r²SCAN+rVV10 run on cadmium cyanamide (01-12)/InGaAs2 (100) [zincblende (110)] finished: work of separation = 0.51 J/m², shortest distance across = 2.34 Å, interface dipole = -0.17 eV
r²SCAN+rVV10 with HSE06 band edges run on aluminum (100)/tellurium dioxide (100) contact (remark: this method failed a lab check: a barrier's change between two metals on one substrate) finished: electron barrier = 1.49 eV, hole barrier = 2.64 eV